DFT results

Formula, Space group, Case, Method, Remark, Substitution energy [eV]
AgCuIn4, Cccm, "Li substituting for Cu, 1 in 6", DFT-HSE06, -, -0.45
Y2Rh5As2, P4/mmm, "silver dopant on a rhodium site (Ag_Rh) (14-fold site), site fraction 1/20", LAK, doubtful: it includes the strain energy of another functional's geometry, 0.32
NbW4CN4, P3m1, "arsenic dopant on a nitrogen site (As_N) (site 2 of 4), site fraction 1/16", rev-vdW-DF2, doubtful: it includes the strain energy of another functional's geometry, 3.63
TaRu5Al4, P4/mmm, "Mn substituting for Ru (next to 4 Al, 6 Ru and 4 Ta), 1 in 20", DFT-PBEsol, -, 0.84
Ag3PSe4, Pmn2_1, "gold dopant on a silver site (Au_Ag) (site 2 of 2), site fraction 1/12", AM05, doubtful: it includes the strain energy of another functional's geometry, 0.28
kesterite Cu2ZnSnSe4, I-4, "boron dopant on a tin site (B_Sn), site fraction 1/4", DFT-r2SCAN, -, 1.40
antiperovskite Rb3AuO, Pm-3m, "nitrogen dopant on an oxygen site (N_O), site fraction 1/7", SevenNet-0 (machine-learned potential), doubtful, 4.74
Ti2CN, P3m1, "hafnium dopant on a titanium site (Hf_Ti) (site 6 of 6), site fraction 1/24", DFT-HSE06, -, 0.33
Hf2Ge, I4/mcm, "Ti substituting for Hf, 1 in 16", DFT-PBEsol, -, 0.28
Pt3In, C2/m, "germanium dopant on an indium site (Ge_In), site fraction 1/8", DFT-r2SCAN, -, 1.13
TlSe-type InGaTe2, I4/mcm, "C substituting for Ga, 1 in 8", PET-OMat-S (machine-learned potential), -, 4.28
ZrRhSn, P-62c, "lead dopant on a tin site (Pb_Sn), site fraction 1/12", DFT-r2SCAN, -, 0.82
LaAuZn2In, I-4m2, "lead dopant on an indium site (Pb_In), site fraction 1/5", DFT-HSE06, -, 0.20
B1 CdS, -, "chromium dopant on a cadmium site (Cr_Cd), site fraction 1/27", DFT-PBEsol, doubtful, -0.14
TaNb4VC3, P3m1, "silicon dopant on a carbon site (Si_C) (next to 3 Nb and 3 V), site fraction 1/12", BEEF-vdW, -, 2.58
NbGe2, P3_212, "molybdenum dopant on a niobium site (Mo_Nb), site fraction 1/9", r2SCAN+SOC, doubtful: it includes the strain energy of another functional's geometry, 0.87
MgCu2SiSSe3, Cm, "tellurium dopant on a sulfur site (Te_S), site fraction 1/4", DFT-HSE06, doubtful: it includes the strain energy of another functional's geometry, 1.07
MoPt2Si3, Pmc2_1, "indium dopant on a silicon site (In_Si) (next to 1 Mo, 5 Pt and 2 Si), site fraction 1/12", MACE-MPA-0 (machine-learned potential), -, 1.13
BaTiO3, P2_1/m, "yttrium dopant on a barium site (Y_Ba), site fraction 1/6", DFT-HSE06, -, -0.04
V2GaC, P63/mmc, "Cu substituting for Ga, 1 in 8", DFT (LDA), doubtful: it includes the strain energy of another functional's geometry, 1.12
Y2ZrInC, P4/mmm, "silver dopant on an indium site (Ag_In), site fraction 1/6", DFT-PBEsol, -, 1.55
Fe9CoPt2, P4/mmm, "ruthenium dopant on an iron site (Ru_Fe) (site 1 of 4), site fraction 1/18", PET-OMat-S (machine-learned potential), -, 0.82
Nb5Te4, I4/m, "iodine dopant on a tellurium site (I_Te), site fraction 1/12", DFT-HSE06, "doubtful: the cells may differ in a second way, such as a distortion that only some of them made, so their differences needn't come from the stated change", 1.05
ScAg3Zn2, P6_3/mmc, "zirconium dopant on a scandium site (Zr_Sc), site fraction 1/6", PET-MAD-S 1.6 (machine-learned potential), -, 0.49
Y2BiTe, R-3m, "sulfur dopant on a tellurium site (S_Te), site fraction 1/7", SevenNet-0 (machine-learned potential), -, -1.19
PtNiCu3, C2, "palladium dopant on a nickel site (Pd_Ni), site fraction 1/7", DFT-PBEsol, -, -0.32
Ba2Pt5Ga4, Fmmm, "silicon dopant on a gallium site (Si_Ga), site fraction 1/12", DFT-PBEsol, -, -0.17
PtSSe, P-3m1, "indium dopant on a platinum site (In_Pt), site fraction 1/8", rev-vdW-DF2, -, 0.05
Ta2Si, I4/mcm, "V substituting for Si, 1 in 8", r2SCAN+SOC, -, 2.36
MgP4, P-1, "lead dopant on a phosphorus site (Pb_P) (4-fold site), site fraction 1/24", r2SCAN+rVV10, doubtful: it includes the strain energy of another functional's geometry, 2.07
Sr2SnO2S2, C2/m, "selenium dopant on a sulfur site (Se_S), site fraction 1/8", DFT (LDA), doubtful: it includes the strain energy of another functional's geometry, 0.41
Ni6SiSb, P4/mmm, "tin dopant on a silicon site (Sn_Si), site fraction 1/4", SevenNet-l3i5 (machine-learned potential), -, 1.26